Computed values

With PBEsol on rescaled r2SCAN geometries, we obtain for a free-standing 0.57 nm diameter [10-10] nanowire of TaN [P-6m2] (12 atoms per repeat, as Ta6N6, 300 K, current along the wire) (remark: not checked against measurements; gapped, so only thermal carriers conduct and the value is very unsure; run without spin, though it may be magnetic) a ballistic Landauer conductance of 0.0341 G₀, a G_ballistic/A of 0.0105 ×10¹⁵ S/m², a per-area ballistic conductance ratio (G/A)/(G/A)_bulk of 0.227 and a ratio of electrical conductivity to that of the bulk for a common constant relaxation time of 0.0574.

With DFT-r2SCAN, we obtain for a freestanding [100]-oriented nanowire, 2.14 nm in diameter, of cubic NiAl [Pm-3m, no. 221] (periodic Al44Ni44 cell of 88 atoms, current parallel to the wire, at 300 K) (remark: not checked against measurements; the k-mesh may miscount a channel) a ballistic conductance for a Fermi level shift of -0.2 eV of 38.4 G₀, a ballistic conductance for a Fermi level shift of -0.1 eV of 41.4 G₀, a ballistic conductance for a Fermi level shift of +0.1 eV of 40.0 G₀ and a ballistic conductance for a Fermi level shift of +0.2 eV of 40.6 G₀.

Calculations on a freestanding [0001]-oriented nanowire, 1 nm in diameter, of hexagonal Os [P63/mmc, no. 194] (24 atoms/cell, 300 K, I ∥ wire axis) with DFT-r2SCAN (remark: not checked against measurements; magnetic here, unlike the bulk, perhaps spuriously; functionals differ widely on its moments) yield a ballistic conductance for a Fermi level shift of -0.2 eV of 11.9 G₀, a ballistic conductance for a Fermi level shift of -0.1 eV of 8.45 G₀, a ballistic conductance for a Fermi level shift of +0.1 eV of 9.86 G₀ and a ballistic conductance for a Fermi level shift of +0.2 eV of 11.0 G₀.

Calculations on a free-standing 1.07 nm diameter [100] nanowire of Au [Fm-3m] (21 atoms per repeat, 300 K, current along the wire) with PBEsol + non-self-consistent spin-orbit coupling on rescaled r2SCAN geometries (remark: not checked against measurements) yield a ballistic Landauer conductance of 8.76 G₀, a G_ballistic/A of 0.775 ×10¹⁵ S/m², a per-area ballistic conductance ratio (G/A)/(G/A)_bulk of 0.878 and a ratio of electrical conductivity to that of the bulk for a common constant relaxation time of 0.612.